DFT results

Q: What does r²SCAN give for the tungsten vanadium silicide W3VSi8 in P2/m?
A: The mean distance d_avg of the 10 nearest atoms from the V site is 2.579 angstrom.

Q: What does r²SCAN give for VTiGe2Si2 in C2?
A: The mean distance d_avg of the 10 nearest atoms from the V site is 2.682 angstrom.

Q: What does PBEsol give for W4VGe3Si7 in Cm?
A: The mean distance d_avg of the 10 nearest atoms from the V site is 2.606 angstrom.